crystal & space group & system & method & remark & result \\
\hline
an interstitial H2 molecule in amorphous In-Ga oxide (In:Ga = 2:1) & - & - & HISS & a learned potential made the glass; not checked against measurements & standard deviation σ over sites neighbouring voids of the smallest single-jump energy barrier for H$_{2}$ to form a metal–hydrogen bond and an OH group in the 0 charge state 0.26 eV; scatter (one standard deviation) among sites beside voids of the barrier for the easiest single jump of H$_{2}$ to another position in charge state 0 0.43 eV \\
clean amorphous InGaZnO$_{4}$ surface & - & etch step *GaF2 + HF(g) → *GaF2-F + H (on 1 O) (HF splitting its H-F bond; once the site has reacted with 2 HF), in-plane supercell area: 1.16 nm2 & ωB97M-V//r²SCAN+rVV10 & not checked against measurements; a lower path may exist; a surface atom is also pulled from its site; one patch of a glass that a learned potential made & activation energy from the adsorbed state 0.65 eV; E$_{TS}$ relative to the separated reactants 0.16 eV \\
Si(001) with an overlayer of Si$_{4}$O$_{5}$N$_{2}$ & - & Si atom (bonded to 1 O at 1.67 Å, 1 H at 1.73 Å, 1 N at 1.75 Å and 2 Si at 2.36 to 2.41 Å; bonded to the added H; 0.8 Å into the Si from the interface) at interstitial H (charge -1; 1.9 Å into the Si from the interface) in a stack & PBEsol ΔSCF on HSE06 geometries & atoms' shifts narrowly missed their lab check; one small model of the interface; the frozen core made Si's shifts 12% too large in test molecules & binding-energy shift of the Si 2p photoemission line from its mean position in the defect-free Si interior 0.53 eV; initial-state Si 2p CLS vs. the mean line of the defect-free Si interior 0.06 eV; screening contribution to the Si 2p binding-energy shift with respect to the average inside the silicon without the defect 0.47 eV \\
quartz (SiO$_{2}$) & No. 154 & Fe substituting for Si, charge 0, spin 2, about C2 symmetry, nucleus: Si with 4 O at 1.61 to 1.62 Å, 3.13 Å from the atom with the most spin, mean of 2 alike & HSE06 & the isotropic part lacks core polarization & eigenvalue of A(²⁹Si) closest to zero -5.20 MHz; intermediate-magnitude principal value of the ²⁹Si hyperfine tensor -5.48 MHz; ²⁹Si principal hyperfine coupling constant of largest magnitude -8.00 MHz \\
W (110), bare & - & reaction MoCl5 → MoCl4* + Cl* at a full inhibitor layer of trimethoxy(phenyl)silane (bound by SiPh(OMe)3 → SiC9H13O3* + ½ H2; 1.3 per nm²), less one molecule per cell,, lateral cell area 1.48 nm², under 10 Pa of gas & transition-state theory on r²SCAN+rVV10 & not checked against measurements; an unconfirmed saddle; other bonds change too; with estimated vibrations & log10 of the rate constant of the reverse reaction in s⁻¹ at 400 °C 11.4 \\
Mo(C$_{6}$H$_{6}$)$_{2}$ adsorbate on (2×1)-reconstructed diamond(100) terminated by one H per surface dimer atom & - & non-dissociative adsorption, θ = 0.99 nm⁻² & RPBE-D3//r²SCAN+rVV10 & not checked against measurements & binding energy to the surface (negative if bound) -0.49 eV \\
gaseous Se(SiH3)Cl & - & name: chloro(silyl)selenium & PBE0-D3(BJ)//ωB97X-D3(BJ) & not checked against measurements & first vertical ionization energy 9.11 eV; adiabatic ionisation energy 8.86 eV; E(neutral) − E(anion) with both at the neutral equilibrium geometry 0.63 eV; adiabatic electron affinity EA_ad 1.97 eV; anion vertical electron detachment energy (VEDE) 3.46 eV \\
amorphous In-Zn-O with In:Zn = 2:1 & - & O atom (bonded to 4 In; 3.25 Å from the defect) at interstitial H (charge -1; as a hydroxyl; nearest metals Zn at 2.3 Å, Zn at 2.5 Å, In at 2.7 Å, In at 2.9 Å and In at 2.9 Å) & r²SCAN & such values missed their lab check; a learned potential made the glass; it may ionize in a larger cell; metals trap two of the electrons, and in HSE06 such forms are almost never as stable as charge +1; includes a lasting rearrangement of the glass; the sign means little, as η is near 1 & ¹⁷O NMR quadrupolar coupling parameter C_Q 1.23 MHz; asymmetry parameter of the nuclear quadrupole interaction 0.90 \\